[DFT (PBEsol)] awaruite (FeNi3), (111) surface plane, slab thickness = 4.0 Å: surface energy = 2.35 J/m²
[DFT (PBE)] β-yttrium disilicate (110) surface, slab thickness = 10.8 Å: surface energy = 0.91 J/m²
[PBE+D3(BJ)] trigonal PbGeCl6 in P312, No. 149: lattice constant a = 6.828 Å, lattice constant c = 6.010 Å, density = 3.370 g/cm³, mean distance to the nearest neighbour = 2.402 Å, mean distance from Ge to its 6 nearest neighbours = 2.332 Å
[DFT (PBE)] orthorhombic Nb6AsP5 (010) surface in Imm2, No. 44, slab thickness = 15.0 Å: density of states within about 0.2 eV of the Fermi level = 0.442 states/eV per atom
[RPBE] tetragonal LaPd2As2 (100) surface in I4/mmm, No. 139, slab thickness = 10.6 Å (remark: doubtful: it includes the strain energy of another functional's geometry): surface energy = 0.78 J/m²
[DFT (PBEsol)] hexagonal YRu3B2 in P6/mmm, No. 191, carbon dopant on a boron site, 16.7% C-doped: density of states within about 0.4 eV of the Fermi level = 0.604 states/eV per atom
[HSE06 hybrid DFT] In2WO6 in P42/mnm, (001) surface, 9.6 Å film: ionization potential = 5.80 eV
[PBE+D3(BJ)] InS in P-6m2, sheet, 4 layers: ionization potential = 5.87 eV
[DFT-LDA] tetragonal Fe3Ni2 in P4/mmm, No. 123, cobalt dopant on an iron site (site 3 of 4), 16.7% Co-doped: density of states within about 0.4 eV of the Fermi level = 1.036 states/eV per atom, spin polarisation near the Fermi level = -23.30 %, net spin moment of the cell = 15.98 μB, largest spin moment on one atom = 2.408 μB
[DFT (PBEsol)] trigonal InAlAsSb in P3m1, No. 156: energy of formation = -0.17 eV per atom
[DFT (PBEsol)] monoclinic Ru2Sb2TeS in P2_1, No. 4: computed smallest direct gap = 0.800 eV
[DFT (PBEsol)] trigonal AgCuI2 (11-20) surface in P3m1, No. 156, slab thickness = 6.5 Å: surface energy = 0.06 J/m²